r²SCAN predicts that interstitial Au (Au_i) diffusion in rutile tin dioxide in No. 136 (path: the lowest for long-range travel along one line, charge +3) (remark: not checked against measurements) has a ΔP_min, lowest principal value of the transition-state elastic dipole tensor less the orientational average of the ground-state one (P > 0 for expansion) of -3.1 eV, a middle principal value of the elastic dipole difference between the transition state and the orientational average of the ground state, positive for expansion of 0.7 eV and a largest eigenvalue of ΔPij = Pij(saddle) − ⟨Pij(ground state)⟩ averaged over orientations (positive for lattice expansion) of 0.7 eV. RPBE predicts that Cl diffusion along the coincidence interface of Rh(111) with TiN(001) (matched at 16:11 surface cells, rotated by 4.3°, TiN strained by 2.4% and -0.8%) (remark: the same calculation in r2SCAN missed its lab check; an idealized interface) has an energy of Cl in the substitutional position above its ground-state configuration there of 0.00 eV and an energy of the Cl–vacancy pair on the Rh lattice sites above the Cl ground-state configuration there of 0.04 eV. r²SCAN predicts that a Zn atom (bonded to 4 O; 3.76 Å from the defect) at an O vacancy (charge +2; the missing O was bonded to 1 Ga and 2 Zn; nearest metals Zn at 1.9 Å, Ga at 2.4 Å, Zn at 2.4 Å, Ga at 2.7 Å and Zn at 2.8 Å) in gallium zinc oxide (amorphous, 1 Ga per 1 Zn) (remark: not checked against measurements; a learned potential made the glass; without the cell's charged background, about 0.2 eV higher per unit of positive charge; with the core hole its sign may differ) has an initial-state zinc 1s core-electron binding energy minus its mean value in the film without defects of 0.41 eV and a Zn 1s binding energy shift in the initial-state approximation, relative to the same atom without the defect of 0.37 eV. harmonic transition-state theory on optB88-vdW//rev-vdW-DF2 gives the reaction Pt(MeCp)(CH3)2* → Pt(CH3)2* + (MeCp)* on Si-terminated PtSi(011) (axes b < a < c) (remark: the same calculation in rev-vdW-DF2 missed its lab check on barriers) a log10 of the forward rate constant in s⁻¹ at 200 °C of 9.8, a log10 of the forward rate constant in s⁻¹ at 300 °C of 10.4 and a log10 of the forward rate constant in s⁻¹ at 400 °C of 10.8. r²SCAN gives the recoil ejection of O from the surface of fluorinated m-HfO2(-111) (18.3 F/nm²) (kick along the outward normal to the O atom, which has 4 O-Hf bonds to the surface and lies 2.94 Å below the highest atom, 1.31 nm² cell at 0 K) (remark: not checked against measurements) a vertical dissociation energy for removing a neutral oxygen atom at fixed geometry of 9.63 eV. r²SCAN+rVV10 gives a bilayer of GaSe-type GaInS2 (S-Ga-In-S from the bottom) on SnS2 with its upper layer shifted 1/6 of the cell's long diagonal from AbC CbbC stacking (sites lettered from the bottom, anions in capitals, strained to a common lattice, AbC AccA is at 1/3) (remark: not checked against measurements) an energy relative to AbC AccA stacking of 46.61 meV per unit cell, a distance from the top atomic plane of the lower layer to the bottom atomic plane of the upper layer of 3.494 Å and a ΔV (top vacuum − bottom vacuum) of -408.3 mV. HSE06-D3(BJ)//r²SCAN+rVV10 gives the reaction O-H* + O-P(NMe2)2* → (O)2P(NMe2)* + HNMe2 (later ligand exchange; following O-H* + P(NMe2)3 → O-P(NMe2)2* + HNMe2; the grafted P is bonded to one O of the surface) on amorphous SiO2 with 4.1 OH per nm² (1.45 nm² cell) (remark: r2SCAN+rVV10 missed its lab check on barriers; a lower path may exist; one patch of a glass that a learned potential made) an activation energy of 1.36 eV and a ΔE‡_rev (adsorbed products → TS) of 1.76 eV. transition-state theory on HSE06-D3(BJ)//r²SCAN+rVV10 with a ωB97M-V cluster correction gives the etch step (*Ge)GeF3 + HF(g) → *GeH + GeF4(g) (HF breaking the last Ge-Ge back bond; once the site has reacted with 2 F2) on Ge(100)-(2×1), with one F on each dimer atom (1.28 nm² cell) (remark: r2SCAN+rVV10 missed its lab check on barriers; other bonds change too) a log10 of the forward rate per vacant site (s⁻¹) from the gas at a reactant partial pressure of 1 Torr and 25 °C of -24.1, a log10 of the forward rate per vacant site (s⁻¹) from the gas at a reactant partial pressure of 1 Torr and 250 °C of -12.6, a log10 of the forward rate per vacant site (s⁻¹) from the gas at a reactant partial pressure of 1 Torr and 600 °C of -6.4, a log₁₀ of the surface reaction rate constant k (s⁻¹) from the adsorbed state at 25 °C of -23.1, a log₁₀ of the surface reaction rate constant k (s⁻¹) from the adsorbed state at 250 °C of -7.8 and a log₁₀ of the surface reaction rate constant k (s⁻¹) from the adsorbed state at 600 °C of 0.4.